Simulation summary

Task: estimate the B3LYP-D4/C-PCM with 12 explicit outer waters result for aqueous [PtCl(OH)3]²⁻ (square planar, singlet).
Answer: average bond distance r(Pt–Cl) 2.355 Å, average Pt–O(hydroxide) bond length 2.045 Å, no. of H-bonds donated to outer H₂O 0.00 and total number of HBs accepted from the outer solvating waters 7

Q: What does r²SCAN+rVV10 give for the reaction Hf-O + HBr → Hf-Br + H-O of one molecule with one Hf-O bond in Hf2Si2O5N2 glass (at one 2.02 Å bond picked for a low transition state, with the attacked Hf bonded to 3 O and 2 N, and the leaving O to 1 Si and 1 Hf at an angle of 104° to the bond) (remark: a learned potential made the glass)?
A: The calculated E_g(Γ) before the molecule arrives is 3.23 eV and the calculated Γ-point electronic gap of the cell in the initial state (molecule in place, not yet reacted) is 3.24 eV.

Task: estimate the transition-state theory on r²SCAN+rVV10 with PBEsol's prefactor result for an isolated Ir adatom at an Co-alloyed B-type step edge on Ir(111) (Co in alternate edge sites) (remark: this method missed its lab check on barriers; the adatom is metastable, as it's lower once it enters or rearranges the surface; the added element's arrangement is assumed; the prefactor is assumed, and may be tenfold off).
Answer: per-path rate constant for interlayer exchange down the step at 25 °C 11000 s⁻¹, per-path rate constant for interlayer exchange down the step at 100 °C 540000 s⁻¹, per-path rate constant for interlayer exchange down the step at 250 °C 4.5e+07 s⁻¹ and per-path rate constant for interlayer exchange down the step at 400 °C 5.2e+08 s⁻¹

Task: estimate the r²SCAN result for a defect pair of the N interstitial and a Hf-site vacancy in hafnium silicide HfSi in Pnma, no. 62 (remark: not checked against measurements).
Answer: formation energy above that of the most favorable N site, at the Hf-rich extreme where the formation energy of a native defect falls to zero 6.28 eV, formation energy above that of the most favorable N site, at the Si-rich extreme where the formation energy of a native defect falls to zero 0.00 eV and relative formation energy of N (most stable site = 0) at chemical potentials midway between the two limits 2.35 eV